Calculated properties

Hf3SnO8 (P-4m2, #115) by CHGNet 0.3.0 (machine-learned potential) → volume 11.5 Å³/atom
LiNi2AlO4 (P4/nmm) by PBE+U → volume 11.1 Å³/atom
Al3B5C (Amm2, #38) by GGA-PBE → volume 8.7 Å³/atom
ordered WSe1.75Te0.25 (P3m1, #156) by PET-MAD-S 1.6+D3(BJ) (machine-learned potential) → volume 21.3 Å³/atom